Task: estimate the GGA-PBEsol result for AlN, layered hexagonal, buckling suppressed by constraint, Gd dopant on 33.3% of cation sites (wz (0001) in-plane lattice, ε_∥ = -1%, 1 SQS, Al32Gd16N48) (remark: not checked against measurements).
Answer: lattice constant a 3.321 Å and lattice constant c 5.153 Å

Task: estimate the r²SCAN result for titanium nitride (Fm-3m, No. 225) (P = 8 GPa, hydrostatic and constant).
Answer: lattice constant a 4.196 Å
Experimentally, TiN (Fm-3m) at ambient pressure has a = 4.244 Å.

Q: What does GGA-PBEsol give for sphalerite-type Al0.67Sc0.33N with Zn and Ti occupying 4.17% and 4.17% of the cation sublattice, respectively (zero external stress, random alloy modelled by one Al28Sc16Ti2Zn2N48 SQS) (remark: not checked against measurements)?
A: The lattice constant a is 4.548 Å.

Task: estimate the r²SCAN result for the polar Pca2₁ phase of Hf0.5Zr0.5O2 with 6.25 cat.% Ca and compensating vacancies on 3.12% of O sites (zero external stress, random alloy modelled by one Hf15Zr15Ca2O62 SQS) (remark: not checked against measurements).
Answer: lattice constant a 5.272 Å, lattice constant b 5.056 Å and lattice constant c 5.118 Å

Task: estimate the r²SCAN result for Ge-substituted Pca2₁ Hf0.25Zr0.75O2, 3.12% of cation sites (zero external stress, random alloy modelled by one Zr24Hf7GeO64 SQS) (remark: not checked against measurements).
Answer: lattice constant a 5.290 Å, lattice constant b 5.052 Å and lattice constant c 5.082 Å

Q: What does r²SCAN give for ZB Al0.83Sc0.17N containing 12.5% indium (cation basis) (zero external stress, random alloy modelled by one Al34Sc8In6N48 SQS) (remark: not checked against measurements)?
A: The lattice constant a is 4.529 Å.

Q: What does DFT-LDA give for rock-salt Al0.75Sc0.25N doped with 8.33 at.% Gd (cation basis) (zero external stress, random alloy modelled by one Al32Sc12Gd4N48 SQS) (remark: not checked against measurements)?
A: The lattice constant a is 4.235 Å.

Task: estimate the GGA-PBEsol result for wurtzite Al0.75Sc0.25N co-doped with Si on 8.33% of cation sites and C on 8.33% of anion sites (zero external stress, random alloy modelled by one Al32Sc12Si4C4N44 SQS) (remark: not checked against measurements).
Answer: lattice constant a 3.230 Å and lattice constant c 4.968 Å